Simulation summary

isolated neutral Na–Ba atom pair, sign convention: + for a positive Ba end, state: lowest found by scalar-relativistic r²SCAN -> dipole moment (3 Å apart) 1.11 D, dipole moment (3.25 Å apart) 0.86 D, dipole moment (3.5 Å apart) 0.82 D
gaseous Zr2(thd)2(OiPr)6, from the crystal with space group P-1, 1 formula unit per primitive cell, an ordered model of a disordered crystal by rev-vdW-DF2 -> dipole moment 0.09 D, lowest harmonic wavenumber 7 cm-1, mean Zr-O bond length 2.109 Å, mean bridged Zr-Zr distance 3.507 Å
isolated neutral He–O atom pair, sign convention: + for a positive O end, state: lowest found by scalar-relativistic r²SCAN -> dipole moment (2 Å apart) -0.10 D, dipole moment (2.2 Å apart) -0.06 D, dipole moment (2.4 Å apart) -0.03 D
isolated neutral Ar–Br atom pair, sign convention: + for a positive Br end, state: lowest found by scalar-relativistic r²SCAN -> dipole moment (0.5 Å apart) 0.23 D, dipole moment (0.6 Å apart) 0.26 D, dipole moment (0.7 Å apart) -0.49 D, dipole moment (0.8 Å apart) -0.98 D, dipole moment (0.9 Å apart) -1.05 D, dipole moment (1 Å apart) -1.16 D
an isolated pair of neutral P and Cd atoms, lowest electronic state found, positive if the Cd end is positive by scalar-relativistic r²SCAN -> dipole moment (1.2 Å apart) 0.81 D, dipole moment (1.3 Å apart) 1.17 D, dipole moment (1.4 Å apart) 1.56 D, dipole moment (1.5 Å apart) 1.96 D, dipole moment (1.6 Å apart) 2.36 D, dipole moment (1.8 Å apart) 3.09 D
isolated neutral Cl–Lu atom pair, sign convention: + for a positive Lu end, state: lowest found by scalar-relativistic r²SCAN -> dipole moment (0.7 Å apart) 1.90 D, dipole moment (0.8 Å apart) 1.95 D, dipole moment (0.9 Å apart) 0.55 D, dipole moment (1 Å apart) 0.19 D, dipole moment (1.1 Å apart) -1.18 D, dipole moment (1.2 Å apart) -1.00 D
an isolated pair of neutral K and Au atoms, lowest electronic state found, positive if the Au end is positive by scalar-relativistic r²SCAN -> dipole moment (0.7 Å apart) -1.81 D, dipole moment (0.8 Å apart) -0.56 D, dipole moment (0.9 Å apart) -1.06 D, dipole moment (1 Å apart) -2.02 D, dipole moment (1.1 Å apart) -3.04 D, dipole moment (1.2 Å apart) -3.98 D
gaseous LaCp2(NHMe) by PBE0-D3(BJ) -> dipole moment 1.62 D, HOMO energy -5.92 eV, calculated HOMO-LUMO gap 4.75 eV, zero-point energy 575.0 kJ/mol, standard entropy at 298 K 510 J/(mol K), harmonic wavenumber of the strongest infrared band 781 cm-1
gaseous LaCl2(OiPr) by PBE0-D3(BJ) -> dipole moment 4.81 D, HOMO energy -8.08 eV, calculated HOMO-LUMO gap 6.11 eV, zero-point energy 260.1 kJ/mol, standard entropy at 298 K 459 J/(mol K), harmonic wavenumber of the strongest infrared band 1167 cm-1
gaseous Ru(PhEt)(dmbd), PhEt: ethylbenzene, dmbd: 2,3-dimethylbutadiene by PBE0-D3(BJ) -> dipole moment 2.21 D, HOMO energy -5.25 eV, calculated HOMO-LUMO gap 4.97 eV, zero-point energy 795.0 kJ/mol, standard entropy at 298 K 509 J/(mol K), harmonic wavenumber of the strongest infrared band 3037 cm-1
gaseous GaMe2(acac), acac: acetylacetonato by PBE0-D3(BJ) -> dipole moment 2.93 D, HOMO energy -6.69 eV, calculated HOMO-LUMO gap 5.17 eV, zero-point energy 485.1 kJ/mol, standard entropy at 298 K 485 J/(mol K), harmonic wavenumber of the strongest infrared band 1660 cm-1
isolated neutral K–Cd atom pair, sign convention: + for a positive Cd end, state: lowest found by scalar-relativistic r²SCAN -> dipole moment (0.25 Å apart) 1.35 D, dipole moment (0.3 Å apart) 0.72 D, dipole moment (0.35 Å apart) -2.36 D, dipole moment (0.4 Å apart) -4.25 D, dipole moment (0.45 Å apart) -3.96 D, dipole moment (0.5 Å apart) -3.18 D
gaseous InH(CH3)2 by ωB97X-D3(BJ) -> dipole moment 0.66 D
isolated neutral Ar–Hg atom pair, sign convention: + for a positive Hg end, state: lowest found by scalar-relativistic r²SCAN -> dipole moment (0.3 Å apart) 3.66 D, dipole moment (0.35 Å apart) 3.82 D, dipole moment (0.4 Å apart) 3.73 D, dipole moment (0.45 Å apart) 2.33 D, dipole moment (0.5 Å apart) -0.66 D, dipole moment (0.6 Å apart) -3.94 D
gaseous BH2OC(CF3)(CHC(CF3)(O)) by PBE0-D3(BJ) -> dipole moment 2.40 D, HOMO energy -8.14 eV, calculated HOMO-LUMO gap 4.54 eV, zero-point energy 240.4 kJ/mol, standard entropy at 298 K 459 J/(mol K)
gaseous GaMe(OMe), name: methoxo(methyl)gallium by ωB97M-V without VV10//ωB97X-D3(BJ) -> dipole moment 1.03 D
isolated neutral Sb–Ba atom pair, sign convention: + for a positive Ba end, state: lowest found by scalar-relativistic r²SCAN -> dipole moment (0.8 Å apart) -0.17 D, dipole moment (0.9 Å apart) 1.50 D, dipole moment (1 Å apart) 1.86 D, dipole moment (1.1 Å apart) 3.14 D, dipole moment (1.2 Å apart) 4.21 D, dipole moment (1.3 Å apart) 4.71 D
gaseous NiPr2, name: diisopropylaminyl radical by ωB97M-V without VV10//ωB97X-D3(BJ) -> dipole moment 1.52 D
gaseous ReCp(vtms)(CO)2, vtms: vinyltrimethylsilane by PBE0-D3(BJ) -> dipole moment 3.97 D, HOMO energy -6.16 eV, calculated HOMO-LUMO gap 5.61 eV, zero-point energy 679.0 kJ/mol, standard entropy at 298 K 593 J/(mol K), harmonic wavenumber of the strongest infrared band 2017 cm-1
isolated neutral Fe–Sr atom pair, sign convention: + for a positive Sr end, state: lowest found by scalar-relativistic r²SCAN -> dipole moment (2 Å apart) 5.02 D, dipole moment (2.2 Å apart) 4.84 D, dipole moment (2.4 Å apart) 0.93 D
gaseous P(O)H2, name: dihydridooxophosphorus by ωB97M-V without VV10//ωB97X-D3(BJ) -> dipole moment 2.99 D
gaseous TiHCl, name: chlorohydridotitanium by ωB97M-V without VV10//ωB97X-D3(BJ) -> dipole moment 3.28 D
gaseous AsS2, name: arsenic disulfide by ωB97M-V without VV10//ωB97X-D3(BJ) -> dipole moment 0.88 D
gaseous Ru(tBu-amd)2(CO)2, tBu-amd: N,N'-di-tert-butylacetamidinato by PBE0-D3(BJ) -> dipole moment 2.65 D, HOMO energy -5.44 eV, calculated HOMO-LUMO gap 5.08 eV, zero-point energy 1629.2 kJ/mol, standard entropy at 298 K 861 J/(mol K), harmonic wavenumber of the strongest infrared band 2048 cm-1
gaseous Ru(C12H13)(C5Me5) (C12H13 has SMILES CC1(C)C=CC=C2C=CC=C[C-]21), from the crystal with space group P21/c, 4 formula units per primitive cell by rev-vdW-DF2 -> dipole moment 1.85 D, mean Ru-C bond length 2.205 Å
gaseous BH2I by PBE0-D3(BJ) -> dipole moment 0.41 D, HOMO energy -7.59 eV, calculated HOMO-LUMO gap 5.37 eV, zero-point energy 52.8 kJ/mol, standard entropy at 298 K 254 J/(mol K)
gaseous Al(CH3)Cl2 by ωB97X-D3(BJ) -> dipole moment 2.13 D
gaseous Cu(hfac)(OH2), hfac: hexafluoroacetylacetonato by PBE0-D3(BJ) -> dipole moment 5.71 D, HOMO energy -6.27 eV, calculated HOMO-LUMO gap 4.07 eV, zero-point energy 242.5 kJ/mol, standard entropy at 298 K 540 J/(mol K), harmonic wavenumber of the strongest infrared band 1187 cm-1
gaseous IrHF5 by PBE0-D3(BJ) -> dipole moment 1.94 D, HOMO energy -10.87 eV, calculated HOMO-LUMO gap 3.97 eV, zero-point energy 52.1 kJ/mol, standard entropy at 298 K 364 J/(mol K), harmonic wavenumber of the strongest infrared band 702 cm-1
gaseous Zr(OtBu)4 by PBE0-D3(BJ) -> dipole moment 0.11 D, HOMO energy -7.36 eV, calculated HOMO-LUMO gap 7.01 eV, zero-point energy 1315.2 kJ/mol, standard entropy at 298 K 836 J/(mol K), harmonic wavenumber of the strongest infrared band 1068 cm-1
gaseous Rh(hfac)3, hfac: hexafluoroacetylacetonato by PBE0-D3(BJ) -> dipole moment 0.00 D, HOMO energy -8.10 eV, calculated HOMO-LUMO gap 4.88 eV, zero-point energy 540.8 kJ/mol, standard entropy at 298 K 916 J/(mol K), harmonic wavenumber of the strongest infrared band 1246 cm-1
gaseous Rh(acac)(CO), acac: acetylacetonate by ωB97X-D3(BJ) -> dipole moment 2.96 D